DFT results

formula, case, theory, remark, distance from Ni to its nearest atom [Å]
an extra Ni atom in hydrogenated amorphous silicon carbide (SiC:H) with 42% H, "charge -1, mean over cells' lowest sites", r2SCAN meta-GGA, this method missed its lab check; the glass is a bond-switching model, 1.78